DFT-PBE predicts that a (10-11)-oriented slab of elemental antimony (~11 Å thick, outermost Sb replaced by As) (remark: doubtful: a label or description may not fit the structure that was computed) has a distance from a replaced site to the nearest atom of the rest of the film of 2.815 Å.